Computed values

When antipolar orthorhombic (Pbca) ZrO2 with Ce on 25% of the cation sites (stress-free, one quasi-random Zr24Ce8O64 cell) is calculated with DFT (r2SCAN), the shortest lattice parameter of the pseudocubic cell is 5.169 Å, the length of the middle pseudocubic axis is 5.202 Å and the pseudocubic long-axis length is 5.336 Å. We ran optB88-vdW//rev-vdW-DF2 on the reaction NiCp(NO)(g) + 2 SiH4(g) → NiSi2(s) + CpH(g) + H2(g) + NH3(g) + H2O(g) (remark: this method missed its lab check, putting depositions too far uphill) and found that its E_elec(products) − E_elec(reactants) is -4.27 eV, its Gibbs free energy change at 200 °C for gaseous reactants and products each at 1 bar is -4.43 eV, its Gibbs free energy change at 300 °C for gaseous reactants and products each at 1 bar is -4.54 eV and its Gibbs free energy change at 400 °C for gaseous reactants and products each at 1 bar is -4.66 eV. We ran PBE0-D3(BJ) on r2SCAN+rVV10 geometries on one N2 molecule in Si4O5N2 glass (at one cell's bottleneck, in a ring of 6 Si, 3 N and 3 O atoms, centred 2.06 Å from the nearest atom of the undisturbed glass, closest contact N to N 2.38 Å) (remark: not checked against measurements; a learned potential made the glass) and found that its activation energy of permeability (peak of the lowest-barrier path across the glass, gas-phase reference) is 2.64 eV and its percolation barrier for diffusion through the glass, measured from the deepest site is 2.71 eV. When the gas-phase conversion of SiH2Cl2 to SiH2ClI via protonolysis by HI with release of HCl is calculated with transition-state theory with Eckart tunneling on PBE0-D3(BJ)//ωB97X-D3(BJ) (remark: the same calculation in ωB97M-V missed its lab check on rates), the log10 rate constant (cm3 molecule-1 s-1, 100 °C, high-P limit) is -32.1, the log10 rate constant (cm3 molecule-1 s-1, 200 °C, high-P limit) is -28.0, the log10 rate constant (cm3 molecule-1 s-1, 300 °C, high-P limit) is -25.3 and the log10 rate constant (cm3 molecule-1 s-1, 400 °C, high-P limit) is -23.4. When an O atom (bonded to 1 In, 1 Ga and 2 Zn; 3.72 Å from the defect) at an O vacancy holding two H (charge 0; as two H on metals; the missing O was bonded to 1 In, 1 Ga and 2 Zn; nearest metals Ga at 1.9 Å, Zn at 2.1 Å, Zn at 3.1 Å, In at 3.3 Å and In at 3.4 Å) in InGaZnO4 quenched into the amorphous state at 270 K ps⁻¹ is calculated with DFT (r2SCAN) (remark: not checked against measurements; a learned potential made the glass; includes a lasting rearrangement of the glass; with the core hole its sign may differ), the initial-state oxygen 1s core-electron binding energy minus its mean value in the film without defects is -0.36 eV and the O 1s binding energy shift without final-state effects, relative to the same atom in the absence of the defect is -0.39 eV. We ran DFT (r2SCAN) on a Zn atom (bonded to 4 O at 1.92 to 2.06 Å) in non-crystalline In–Ga–Zn oxide with [In]:[Ga]:[Zn] = 1:1:2 (non-defective cell, melt-quench realization 3) (remark: such values missed their lab check; a learned potential made the glass) and found that its nuclear quadrupole coupling constant C_Q of ⁶⁷Zn is 29.5 MHz and its electric field gradient asymmetry parameter is 0.33. We ran r2SCAN+rVV10 on a short-circuited RuO2(101)/ZnO(0001)/RuO2(101) capacitor with a wurtzite film and O-terminated electrodes (8 cation planes thick, rutile RuO2 strained to fit the film, abrupt single-domain model, planes counted from the interface that the polarization points away from) (remark: not checked against measurements) and found that its local density of states at the Fermi energy in cation plane 7 is 0.0016 per eV per cation and its local density of states at the Fermi energy in cation plane 8 is 0.014 per eV per cation. When an ordered monolayer of the thiol C6H5F9S (R-SH → RS* + ½ H2, R = 1H,1H,2H,2H-perfluorohexyl) on bare W(110) surface (2.36 molecules/nm², 1 per cell) is calculated with BEEF-vdW on rev-vdW-DF2 geometries (remark: not checked against measurements), the grafting energy per molecule from the vapour onto the ungrafted surface (favourable when negative) is -2.58 eV and the substrate workfunction (WF) before SAM deposition is 5.06 eV. When NMe2Pr adsorbed on hydroxylated α-Al2O3(0001), with 15.3 bridging OH per nm² (non-dissociative adsorption, θ = 0.73 nm⁻²) is calculated with r2SCAN+rVV10, the closest H···N hydrogen-bonding contact, surface O-H as donor is 1.97 Å. When diffusion of subsurface N toward the Si-terminated ZrSi2(021) surface (axes c < a < b, 1.6 N atoms/nm², from its most stable site up to 2.58 Å deep to that on the surface) is calculated with rev-vdW-DF2 (remark: not checked against measurements; a host atom moved far off its site), the overall ΔE‡ (no ZPE correction) is 0.37 eV, the ZPE-corrected barrier minus uncorrected barrier is -0.01 eV and the attempt frequency ν_0 (T = 300 °C) is 4.9e+12 s⁻¹. We ran DFT (r2SCAN) on tellurium incorporated on the oxygen sublattice in monoclinic zirconia (P21/c) (O site with Zr coordination number 3 and average bond distance 2.09 Å, supercell moment 1 μB for charge +3, 0 μB for charge +2, metastable atomic arrangement for charge +3) (remark: it has rearranged away from the named sites; one charge is never the lowest (negative U); such barriers missed their lab check, and real ones can be far lower) and found that its classical barrier for electron capture at charge state +3 (configuration-coordinate diagram) is 1.16 eV and its non-radiative electron-capture barrier by Marcus theory, starting from charge state +3 is 1.22 eV. When the reaction RuH2(PF3)* → RuH2* + PF3* on Al-terminated RuAl(100) is calculated with harmonic transition-state theory on RPBE//rev-vdW-DF2 (remark: an adsorbate has partly split), the log10 of the reverse rate constant in s⁻¹ at 300 °C, per site at unit coverages is 1.2. When R3m InGaZnO4 with 25% of the Ga atoms replaced by Hf (3.1×10²¹ cm⁻³) (gallium and zinc occupying different crystal layers, neutral dopant superlattice, r2SCAN cell parameters of the undoped host, SOC excluded) is calculated with TASK on r2SCAN geometries (remark: not checked against measurements), the rms electron–impurity matrix element times supercell volume at momentum transfer 1.12 Å⁻¹, 2.69 eV from the band edge is 64 eV Å³. When gaseous WCl3(NH2) (name: amidotrichlorotungsten) is calculated with ωB97M-V without VV10//ωB97X-D3(BJ) (remark: not checked against measurements), the orientationally averaged static electronic polarizability is 14.3 Å3. When a single gas-phase pair of neutral I and Lu atoms (lowest-lying electronic state obtained) is calculated with scalar-relativistic r2SCAN, the gap from the lowest to the next electron configuration found with the atoms 0.4 Å apart is 0.09 eV, the gap from the lowest to the next electron configuration found with the atoms 0.5 Å apart is 0.85 eV, the gap from the lowest to the next electron configuration found with the atoms 1.1 Å apart is 0.40 eV, the gap from the lowest to the next electron configuration found with the atoms 1.2 Å apart is 0.74 eV, the gap from the lowest to the next electron configuration found with the atoms 1.3 Å apart is 0.70 eV and the gap from the lowest to the next electron configuration found with the atoms 1.4 Å apart is 0.48 eV. When a single Rh adatom on the Rh_0.75Bi_0.25 surface alloy on Rh(111) (alloyed in the top layer only) is calculated with DFT (PBEsol) (remark: not checked against measurements; the added element's arrangement is assumed), the E_a for hopping along the fast-diffusion direction is 0.596 eV and the adatom–substrate atom exchange barrier is 0.737 eV. We ran hybrid DFT (HSE06) on interstitial H near the SiO2/Si(111) interface (9.0 Å into the Si from interface 2, bonded to 2 Si at charge +1, bonded to 1 Si at charge -1) (remark: one site in one model; this method missed its lab check) and found that its ε(+1/-1) − E_VBM, Si is 0.81 eV, its trap depth below the Si conduction band, +1/-1 transition is 0.32 eV, its defect level (+1/-1) above E_V of a-SiO2 is 4.46 eV and its depth of the (+1/-1) defect level below the conduction band edge of amorphous SiO2 is 3.02 eV. We ran rev-vdW-DF2 on r2SCAN+rVV10 geometries on the reaction Si-CH3 + H2O → Si-OH + CH4 of one molecule with one Si-CH3 bond in Si30C10O55H30 supercell representing OSG (SiCOH) with 1 terminal methyl per 3 Si (for one 1.83 Å Si–C bond selected for low product energy, attacked Si coordinated by 3 O and 1 C, leaving C by 3 H and 1 Si, at 109°, 112° and 113° to the breaking bond) (remark: not checked against measurements; the glass is a bond-switching model) and found that its energy of the molecular precursor state relative to the gas-phase molecule plus the empty glass is -0.03 eV. We ran DFT (PBEsol) on Gd,F-codoped polar orthorhombic Hf0.5Zr0.5O2 (Pca2₁) with Gd on 3.12% of cation sites and F on 1.56% of anion sites (σ = 0, one Zr16Hf15GdO63F SQS supercell, coherent polarization reversal with polar/spacer layer exchange) (remark: the same calculation in r2SCAN+rVV10 missed its lab check; another path to the same state is lower; real films switch at far lower fields) and found that its homogeneous-switching coercive field from the path's steepest slope, forward is 16.0 MV/cm and its E_c,int from the path's maximum slope, backward direction is 13.7 MV/cm. When antipolar orthorhombic (Pbca) Hf0.5Zr0.5O2 with Ga on 6.25% of the cation sites and F on 3.12% of the anion sites (stress-free, one quasi-random Hf15Zr15Ga2O62F2 cell) is calculated with r2SCAN+rVV10, the effective coordination number of O is 3.4, the average bond length of O is 2.129 Å, the effective coordination number of F is 2.5 and the average bond length of F is 2.185 Å. We ran DD-RSH-CAM on a substitutional copper dopant in diamond cubic silicon (remark: this method missed its lab check on levels) and found that its zero-phonon energy for hole capture at a centre of charge -1 is 0.57 eV, its Franck–Condon relaxation energy on hole trapping by the -1 charge state is 0.17 eV, its mean phonon energy ħω for hole capture at q = -1 is 36 meV, its lower limit on the Huang–Rhys factor for hole capture by a center of charge -1 is 4.7, its classical activation barrier to radiationless hole capture at a centre of charge -1 is 0.24 eV and its luminescence band maximum for radiative capture of a hole by the defect with charge -1 is 0.40 eV. When the reaction N-H* + MoO2Cl2 → N-MoO2Cl* + HCl at a full inhibitor layer of butyltrihydroxysilane (bound by Si(nBu)(OH)3 + NH2* → SiC4H11O3* + NH3; 3.4 per nm²) on a-Si3N4 with an areal density of 4.3 per nm² for NH2 and 4.3 per nm² for NH (slab cell with a surface area of 1.16 nm²) is calculated with rev-vdW-DF2//r2SCAN+rVV10 (remark: not checked against measurements; its edge-sharing tetrahedra may be unusually reactive; one patch of a glass that a learned potential made; other bonds change too; the separated products may be too high; the slab has a lower form), the ΔE, separated reactants → separated products is 1.65 eV. When a C atom (bonded to 3 H and C) of intact adsorbed EtCOOH on clean (010) face of orthorhombic NiSi (Pnma, shortest axis b) (surface coverage 0.89 nm⁻²) is calculated with RPBE ΔSCF on r2SCAN+rVV10 geometries (remark: its lab check passed, but had no case like this; the thin slab distorts; the surface is metastable, as it has a lower form; at best metastable, as a reacted form is lower; a bond of the surface opens), the E_B(C 1s) (E_F = 0, calibrated to one experimental line) is 284.48 eV. We ran hybrid DFT (HSE06) on Mg and Sn co-doped wurtzite AlN (25% and 25% of cation sites, respectively) (no applied stress, one SQS realization with cell contents Al24Mg12Sn12N48, uniformly poled (one domain)) (remark: the same calculation in r2SCAN+rVV10 missed its lab check) and found that its d33 is 7.8 pm/V, its d31 is -3.3 pm/V, its d15 is -4.4 pm/V and its effective piezoelectric coefficient d33,f of a clamped film along c is 5.59 pm/V. We ran ωB97M-V//ωB97X-D3(BJ) on Cl loss from AsOCl2⁺ to give AsOCl⁺ in the gas phase (remark: not checked against measurements) and found that its ΔE_diss(0 K) is 2.29 eV. When the etch reaction ZnCl2(s) + HCOOH(g) → ZnCl(HCOO)(g) + HCl(g) of ZnCl2 bulk phase (Pna21) is calculated with rev-vdW-DF2//r2SCAN+rVV10 (remark: only r2SCAN+rVV10 has a lab check's verdict), the overall reaction energy per atom removed is 1.79 eV. We ran rev-vdW-DF2 on CH2NH2(ads) → CH2NH(ads) + H(ads) on the Ru(0001) surface (remark: not checked against measurements) and found that its energy change of the surface reaction, each species adsorbed on its own is -0.23 eV. When the aqueous conversion of [Hg(C5H7O2)(H2O)]⁺ (linear, singlet, ligand bound by 1 C) to [Hg(C5H7O2)(H2O)2]⁺ (T-shaped, singlet, ligand bound by 1 C) (balanced by liquid water; ligand, in any protonation state: acetylacetonate) is calculated with ωB97M-V/SMD//B3LYP-D4 with no outer waters (remark: not checked against measurements), the ΔG⦵ at 25 °C is 5.6 kJ mol⁻¹. When the Pt vacancy on Al/Pt-terminated fluorite PtAl2(110) (ideal cut) is calculated with RPBE (remark: not checked against measurements; this ideal face wouldn't be stable in equilibrium), the ΔE_f^eff vs. stoichiometric bulk at 300 °C is 0.93 eV. When the reaction iPr-amd* → CH3CH(CH3)NC(CH3)NC(CH3)CH3* + H* on Al/Ni-terminated NiAl(110) (iPr-amd: N,N'-diisopropylacetamidinate) is calculated with rev-vdW-DF2 (remark: not checked against measurements), the energy change of the surface reaction, each species adsorbed on its own is 0.50 eV. We ran rev-vdW-DF2 on gaseous HfC8H24N4, the monomer of Hf2(NMe2)8 (from the crystal with space group C2/c, 2 formula units per primitive cell) and found that its magnitude of the molecular dipole is 0.00 D. We ran r2SCAN+rVV10 on single Sc atom on suspended single-layer 1H-WS2 with one V_S in the top face (deposited from above, final relaxed position, 80 atoms in the periodic sheet) and found that its ε_HOMO relative to E_vac on the atom's side is -4.92 eV and its LUMO energy referenced to vacuum at the atom-bearing face is -4.27 eV.